Simulation summary

When FeKO$_{6}$Ta$_{2}$ in Fm-3m is calculated with DFT (r2SCAN) (remark: not the ground state), the shear modulus (Hill average) is 100.4 GPa, the Young's modulus (Hill average) is 262.5 GPa, the elastic constant C11 is 451.3 GPa, the elastic constant C12 is 114.9 GPa, the elastic constant C44 is 70.13 GPa and the Poisson's ratio (Hill average) is 0.307.